{"compound": "alpha-quartz silicon(IV) oxide", "system": "sulfur substituting for oxygen adjacent to tin substituting for silicon, charge -1, spin 1/2, about C1 symmetry, nucleus: O with 2 Si at 1.60 to 1.62 Å, 4.34 Å from the atom with the most spin", "method": "DFT-HSE06", "isotropic ¹⁷O hyperfine coupling a [MHz]": -5.39, "axial ¹⁷O hyperfine coupling b (A∥ = a + 2b) [MHz]": -1.25, "quadrupole coupling eQVzz/h of ¹⁷O [MHz]": -4.53, "field-gradient asymmetry η": 0.60, "net spin on the atom (in its Voronoi cell) [electrons]": 0.007, "net s spin on the atom (in its PAW sphere) [electrons]": 0.001}
{"compound": "HfO2", "space_group": "Pca21", "system": "N on O's site, on the O site with 4 Hf neighbours at a mean 2.18 Å, net spin 0 μB at charge +5 and 1 μB at charge +4, in a metastable form at charge +5", "method": "DD-r2SCAN", "remark": "it has rearranged away from the named sites; a lower electronic state was found; one charge is never the lowest (negative U); an unsure charge correction; a lower structure may be missing; such values missed their lab check", "relaxation energy (charge +5, from the geometry of charge +4) [eV]": 1.24, "Huang Rhys factor (charge +5, from the geometry of charge +4)": 36, "effective phonon energy (charge +5, along the +5/+4 configuration coordinate) [meV]": 29, "relaxation energy (charge +4, from the geometry of charge +5) [eV]": 1.49, "Huang Rhys factor (charge +4, from the geometry of charge +5)": 42, "effective phonon energy (charge +4, along the +5/+4 configuration coordinate) [meV]": 31}